Simulation summary

r²SCAN predicts that a dilute Tc solute in MnFe2Ge3 in Cmmm has a heat of solution of Tc of -0.27 eV, a heat of solution of Tc at saturation of 0.33 eV and a change of volume by one atom of Tc of 6.2 Å³.